Computed values

According to RPBE, cadmium gallium oxide spinel has a mean atomic volume of 12 Å³/atom. At the WC level, SrPbHf$_{2}$O$_{6}$ (strontium lead hafnium oxide) (space group I$\bar{4}$2m) (remark: doubtful: it includes the strain energy of another functional's geometry) shows an enthalpy of formation of -3.2 eV/atom. At the HSE03 level, CaMnAsBi (space group I4/mmm) (+3% biaxial strain in the (001) plane) shows a highest spin magnetic moment among all atomic sites of 4.168 Bohr magnetons. At the PBEsol level, GeSi$_{3}$O$_{8}$ (space group Immm) (at 8 GPa) shows a lowest zone-centre optic mode frequency (negative when imaginary) of 187.4 cm-1. According to PBE, Si$_{7}$C (space group P$\bar{4}$3m) (+2% uniaxial strain along [001]) has an electronic DOS in a window of about ±0.2 eV centered on the Fermi energy of 0.051 states/eV per atom, a strain energy of 3.073 meV/atom and a uniaxial stress (tension positive) of 2.888 GPa. According to LAK, KNaZn$_{2}$F$_{6}$ (potassium sodium zinc fluoride) (space group Fm$\bar{3}$m) (-3% uniaxial strain along [001]) has an electron effective mass of 0.47 m_0. At the HSE06 level, a sheet of Ti2Se3S (+4.5% biaxial strain in its plane) shows a conduction band minimum below the vacuum level of 5.3 eV. At the SevenNet-0 (machine-learned potential) level, NaBi2 (space group Fd-3m) shows a Hill-averaged shear modulus G$_{H}$ of 4.48 GPa, a Hill-averaged Young's modulus of 12.71 GPa, a c$_{11}$ of 28.73 GPa, a c$_{12}$ of 24.92 GPa, a c$_{44}$ of 7.84 GPa and a Poisson's ratio (Voigt–Reuss–Hill average) of 0.419.